With r2SCAN, from the Fermi surface, we obtain for Al$_3$TiC$_3$ (P6$_3$/mmc, no. 194) an average unscreened plasma frequency of 3.75 eV.